Computed values

CaIn2Te4 (Cccm) / r²SCAN+rVV10 shifted to the HSE06 gap / theoretical onset–gap separation (E_onset − E_gap): 0.67 eV / absorption threshold for vertical transitions at α = 10 μm⁻¹: 2.42 eV / direct absorption coefficient at 589 nm: 0.71 per μm / ideal solar cell efficiency η (thickness L = 0.5 μm, direct absorption): 12.8 %